First-principles data

| Formula | Symmetry | System | Method | Remark | Result |
|---|---|---|---|---|---|
| orthorhombic ordered Nb0.75Ta0.25W1.5Mo0.5 | No. 71 | - | PET-OMat-S (machine-learned potential) | - | formation enthalpy -0.06 eV atom⁻¹ |
| rhombohedral AuCuMg4Rh2 | No. 166 | neutral Rh vacancy (V_Rh), 32-site supercell, all Δμ = 0 relative to the elemental phases | optB88-vdW | doubtful: it includes the strain energy of another functional's geometry | defect formation enthalpy ΔH_f 0.27 eV |
| KFeMo2O8 | P-3m1 | (10-10) surface, 9.8 Å film | vdW-DF2 | doubtful: it includes the strain energy of another functional's geometry | surface formation energy 1.53 J m⁻² |
| monoclinic La5Nb2O12 | No. 12 | - | r2SCAN | - | formation enthalpy -3.58 eV atom⁻¹ |